First-principles data

Calculations on the rutile RuO2(001) surface (t_film = 4.6 Å) with LDA yield a near-Fermi-level density of states (DOS, window half-width ≈ 0.2 eV) of 0.740 states/eV per atom.
With PW91, we obtain for a two-dimensional structure of Sc3Sb2AsSe3Te6 (remark: doubtful) an electron affinity of 5.06 eV.
Calculations on the (11-20) surface of CdSnTe3 (R3m) (4.4 Å film) with PBEsol yield a VBM depth below vacuum of 4.97 eV.
With PBE, we obtain for the B2 IrAl(110) surface (Pm-3m) (t_film = 4.2 Å) (remark: doubtful: it includes the strain energy of another functional's geometry) a surface energy of 2.10 J/m2.
With LDA, we obtain for a neutral Sc interstitial (Sc_i) in ScCu2InO4 (P-3m1) (32-atom supercell, referenced to the pure elements) a defect formation enthalpy ΔHf of -0.77 eV.
With LDA, we obtain for a Sn atom occupying an Al lattice site (SnAl) (site 3 of 4) in Al4TeSeS2 (P3m1) (1 out of 16) (remark: doubtful) a net magnetic moment of the simulation cell (spin only) of 0.000 μB and a highest spin moment of any atom of 0.000 μB.
With PBEsol, we obtain for a Pd atom occupying a Cu lattice site (PdCu) in 2H delafossite CuInO2 (1 out of 8) (remark: doubtful) a net magnetic moment of the simulation cell (spin only) of 0.979 μB and a highest spin moment of any atom of 0.435 μB.
Calculations on Sr2ZrSnO6 (Fm-3m) with MACE-MPA-0 (machine-learned potential) yield an aggregate compressional wave velocity VP of 6.841 km s⁻¹, a transverse acoustic velocity vT in polycrystalline form of 3.910 km s⁻¹ and an elastic Debye temperature θD of 533.4 K.